First-principles data

We ran PBE0-D3(BJ)//ωB97X-D3(BJ) on the gas-phase dissociation SiCl(NMe2)2 → Si(NMe2)2 + Cl (remark: not checked against measurements) and found that its bond dissociation energy at 0 K is 3.05 eV.
We ran ωB97M-V//ωB97X-D3(BJ) on the gas-phase dissociation WCl5(NHMe) → WCl4(NHMe) + Cl (remark: not checked against measurements) and found that its bond dissociation energy at 0 K is 1.81 eV.
We ran ωB97M-V//ωB97X-D3(BJ) on the gas-phase dissociation Cu(OH)(dmap) → Cu(dmap) + OH (dmap: 1-dimethylamino-2-propoxo) (remark: not checked against measurements) and found that its bond dissociation energy at 0 K is 3.29 eV.
We ran B2GP-PLYP-D3(BJ)//ωB97X-D3(BJ) on the gas-phase dissociation Sn(allyl)Cl3 → SnCl3 + allyl (remark: not checked against measurements) and found that its bond dissociation energy at 0 K is 2.28 eV.
When the gas-phase dissociation C2F3 → CF2 + CF (parent molecule: trifluorovinyl radical) is calculated with PBE0-D3(BJ)//ωB97X-D3(BJ) (remark: not checked against measurements), the bond dissociation energy at 0 K is 3.17 eV.
When the gas-phase dissociation NEt3 → NEt2 + C2H5 (parent molecule: triethylamine) is calculated with r²SCAN-D4//ωB97X-D3(BJ) (remark: not checked against measurements), the bond dissociation energy at 0 K is 2.70 eV.
When the gas-phase dissociation Ga(C5Me5)Me → GaMe + C5Me5 is calculated with ωB97M-V//ωB97X-D3(BJ) (remark: not checked against measurements), the bond dissociation energy at 0 K is 1.02 eV.
We ran PBE0-D3(BJ)//ωB97X-D3(BJ) on the gas-phase dissociation PtMe3(OH) → PtMe3 + OH (remark: not checked against measurements) and found that its bond dissociation energy at 0 K is 2.99 eV.
When the gas-phase dissociation WOCl4(OH2) → WOCl3(OH2) + Cl is calculated with PBE0-D3(BJ)//ωB97X-D3(BJ) (remark: not checked against measurements), the bond dissociation energy at 0 K is 2.62 eV.
When the gas-phase dissociation BuPO3H2 → CH3CH2CH2CH2PO2OH + H (parent molecule: butylphosphonic acid) is calculated with PBE0-D3(BJ)//ωB97X-D3(BJ) (remark: not checked against measurements), the bond dissociation energy at 0 K is 4.59 eV.
We ran PBE0-D3(BJ)//ωB97X-D3(BJ) on the gas-phase dissociation GeHFCl → GeFCl + H (remark: not checked against measurements) and found that its bond dissociation energy at 0 K is 1.17 eV.
We ran B2GP-PLYP-D3(BJ)//ωB97X-D3(BJ) on the splitting of a free SiOF(OH) molecule into neutral SiO(OH) and F fragments (remark: not checked against measurements) and found that its bond dissociation energy at 0 K is 6.26 eV.
We ran r²SCAN-D4//ωB97X-D3(BJ) on gas-phase Co(CO)2(NO)(N2) fragmentation yielding Co(CO)2(NO) and N2 (remark: not checked against measurements) and found that its bond dissociation energy at 0 K is 0.83 eV.
We ran r²SCAN-D4//ωB97X-D3(BJ) on the splitting of a free SbO2Cl molecule into neutral SbOCl and O fragments (remark: not checked against measurements) and found that its bond dissociation energy at 0 K is 2.34 eV.
We ran r²SCAN-D4//ωB97X-D3(BJ) on the gas-phase dissociation SiH2(SiMe3) → SiH(SiMe3) + H (remark: not checked against measurements) and found that its bond dissociation energy at 0 K is 3.39 eV.
When the splitting of a free AsHF molecule into neutral AsH and F fragments is calculated with ωB97M-V//ωB97X-D3(BJ) (remark: not checked against measurements), the bond dissociation energy at 0 K is 4.24 eV.
We ran B2GP-PLYP-D3(BJ)//ωB97X-D3(BJ) on the gas-phase dissociation SnCl4(NMe3) → SnCl3(NMe3) + Cl (remark: not checked against measurements) and found that its bond dissociation energy at 0 K is 3.28 eV.
When the gas-phase dissociation TiCl2(OH)2 → TiCl(OH)2 + Cl is calculated with B2GP-PLYP-D3(BJ)//ωB97X-D3(BJ) (remark: not checked against measurements), the bond dissociation energy at 0 K is 4.11 eV.
When the splitting of a free HfF4(CO) molecule into neutral HfF3(CO) and F fragments is calculated with ωB97M-V//ωB97X-D3(BJ) (remark: not checked against measurements), the bond dissociation energy at 0 K is 6.63 eV.
When the gas-phase dissociation SiH3(CH2SiMe3) → SiH2(CH2SiMe3) + H is calculated with ωB97M-V//ωB97X-D3(BJ) (remark: not checked against measurements), the bond dissociation energy at 0 K is 3.92 eV.
We ran r²SCAN-D4//ωB97X-D3(BJ) on bond scission in a free Zn(NiPr2) molecule yielding Zn and NiPr2 (remark: not checked against measurements) and found that its bond dissociation energy at 0 K is 0.56 eV.
We ran PBE0-D3(BJ)//ωB97X-D3(BJ) on the gas-phase dissociation SiH3(hfac) → SiH3 + hfac (hfac: hexafluoroacetylacetonato) (remark: not checked against measurements) and found that its bond dissociation energy at 0 K is 3.94 eV.
When the splitting of a free SiCl2(OH) molecule into neutral SiCl(OH) and Cl fragments is calculated with ωB97M-V//ωB97X-D3(BJ) (remark: not checked against measurements), the bond dissociation energy at 0 K is 2.57 eV.
When the gas-phase dissociation WMe → W + CH3 is calculated with ωB97M-V//ωB97X-D3(BJ) (remark: not checked against measurements; a ground state's spin is unsure), the bond dissociation energy at 0 K is 2.71 eV.
We ran PBE0-D3(BJ)//ωB97X-D3(BJ) on gas-phase HfCl(NH2)2 fragmentation yielding HfCl(NH2) and NH2 (remark: not checked against measurements; the spin-orbit correction may lower a closed shell slightly too much) and found that its bond dissociation energy at 0 K is 4.48 eV.
We ran ωB97M-V//ωB97X-D3(BJ) on the gas-phase dissociation GaCl(NMe3) → Ga(NMe3) + Cl (remark: not checked against measurements) and found that its bond dissociation energy at 0 K is 4.87 eV.
When the gas-phase dissociation InCl2(NMe3) → InCl(NMe3) + Cl is calculated with PBE0-D3(BJ)//ωB97X-D3(BJ) (remark: not checked against measurements), the bond dissociation energy at 0 K is 2.43 eV.
When gas-phase In(SH)2 fragmentation yielding In(SH) and SH is calculated with r²SCAN-D4//ωB97X-D3(BJ) (remark: not checked against measurements), the bond dissociation energy at 0 K is 1.54 eV.
We ran ωB97M-V//ωB97X-D3(BJ) on the gas-phase dissociation Cu(acac)(SMe2) → Cu(SMe2) + acac (acac: acetylacetonato) (remark: not checked against measurements) and found that its bond dissociation energy at 0 K is 4.17 eV.
We ran CCSD(T)//ωB97X-D3(BJ) on the splitting of a free BF2(NH2) molecule into neutral BF(NH2) and F fragments (remark: not checked against measurements) and found that its bond dissociation energy at 0 K is 7.31 eV.
When gas-phase HCOOH fragmentation yielding HCO and OH (parent molecule: formic acid) is calculated with ωB97M-V//ωB97X-D3(BJ) (remark: not checked against measurements), the bond dissociation energy at 0 K is 4.64 eV.
We ran B2GP-PLYP-D3(BJ)//ωB97X-D3(BJ) on the gas-phase dissociation Ir(Me-amd) → Ir + Me-amd (Me-amd: N,N'-dimethylacetamidinato) (remark: not checked against measurements; includes a large, rough spin-orbit shift) and found that its bond dissociation energy at 0 K is 3.29 eV.